At the PET-OMat-S+D3(BJ) (machine-learned potential) level, a neutral Se vacancy (site 6 of 7) in MgZn6Se7 (R3m) (42-atom cell, from the pure elements) shows an energy of formation of 3.49 eV.
According to r²SCAN, a neutral vacancy on the Nb sublattice (16-fold site) in Ta2Nb4Si5 (C2/c) (44-atom simulation cell) has an electronic DOS in a window of about ±0.4 eV centered on the Fermi energy of 0.445 states/eV per atom.
At the PBEsol level, ScAlGe (P4/nmm) shows an electronic DOS in a window of about ±0.4 eV centered on the Fermi energy of 0.497 states/eV per atom.
At the LDA level, MnGa3 (P4_2/mnm) shows a net magnetization of 0.17 μB per atom.
According to r2SCAN+SOC, a Sc dopant on a W site in WO2 (Fm-3m) (1 of 8 replaced) has an electronic DOS in a window of about ±0.4 eV centered on the Fermi energy of 1.037 states/eV per atom.
At the rev-vdW-DF2 level, MnP-type PdSi (1 1 0) (8.7 Å thick film) shows an electronic DOS in a window of about ±0.2 eV centered on the Fermi energy of 0.308 states/eV per atom.
At the HSEsol level, ScTi2Ir9 (P4/mmm) shows an electronic DOS in a window of about ±0.4 eV centered on the Fermi energy of 0.662 states/eV per atom.
At the LDA level, a neutral As-on-In antisite (site 2 of 4) in In7AsSb6 (I-4m2) (vs. pure elements, 28 atoms/cell) (remark: doubtful: it includes the strain energy of another functional's geometry) shows an energy of formation of 1.42 eV.
At the r²SCAN level, Cd5ZnS3Te3 (Cm) shows a calculated maximum bandgap in the neighbourhood of the Fermi energy of 1.100 eV and a calculated energy gap between occupied and unoccupied states of 1.100 eV.
At the PBEsol+DMFT level, V4In2CN (P-3m1) shows a maximum PM-phase persistent d-shell moment of 0.288 μB, an instantaneous d-shell moment (maximum over sites) of 1.862 μB and a QP mass enhancement of 1.318.
According to LDA, the (100) surface of Cd6SSe4Te (C2) (19.4 Å film) has a calculated minimum vertical band gap of 0.822 eV.
According to r²SCAN, Mn substituting for Cu (next to 10 Cu and 2 Ti) in TiCu8 (I4/mmm) (1 in 24) (remark: doubtful) has a net magnetic moment of the simulation cell (spin only) of 0.640 μB.
At the r²SCAN level, pyrite IrO2 shows a formation energy of -0.86 eV per atom. As measured, IrO2 (P42/mnm) has a formation enthalpy of -0.8343 eV/atom (298 K).
According to r2SCAN+D3(BJ), an As dopant on a Se site (site 1 of 2) in PtSSe (C2/m) (1 of 8 replaced) has a unit-cell edge length a of 20.93 angstrom, a unit cell dimension b of 3.653 angstrom, a unit cell dimension c of 6.322 angstrom, a ⟨dNN⟩ (dopant site, 3-fold coordination) of 2.481 angstrom and a volumetric strain based on volume per atom of -4.042 %.
According to r²SCAN, Nb3Ir4Zn (P4/mmm) has a formation energy of -0.52 eV per atom.
According to PBEsol, a neutral Hf-on-Fe antisite in Hf2FePtSb2 (I-42d) (24-atom simulation cell) (remark: doubtful: the moment doesn't fit the electron count, so bands are partly filled on this k-mesh) has a net magnetic moment of the simulation cell (spin only) of 3.463 μB and a maximum site-projected spin moment of 0.706 μB.